First-principles data

At the r²SCAN level, the (01-12) surface of Ti3ON (R-3) shows a work function Φ of 3.07 eV.